Calculated properties

At the DFT-LDA level, Hf1 Sn1 Te2 [P4mm, No. 99] (remark: doubtful: it includes the strain energy of another functional's geometry) shows an energy of mixing from HfTe and SnTe in the P4/nmm structure of 181.6 meV/atom.